Simulation summary

With DFT (r2SCAN), we obtain for Tl₂CdBr₄ (P4₂/mcm, #132) a mass density of 5.76 g/cm³, a ΔE vs. competing phases of 55 meV atom⁻¹ and an atomization energy per atom of 2.49 eV per atom.
With DFT (r2SCAN), we obtain for KAsF6 (R-3) a mass density of 3.43 g/cm³ and an atomization energy per atom of 3.77 eV per atom.
Calculations on Ba₂Pt (R3̄m, #166) with DFT (PBE) yield a mass density of 5.68 g/cm³, an atomization energy per atom of 3.77 eV per atom and a DOS at the Fermi level of 0.47 per eV per atom.
With r2SCAN+rVV10, we obtain for NiBi₂ (Pbcm, #57) a mass density of 11.00 g/cm³, a ΔE vs. competing phases of 46 meV atom⁻¹, an atomization energy per atom of 3.29 eV per atom and a DOS at the Fermi level of 0.47 per eV per atom.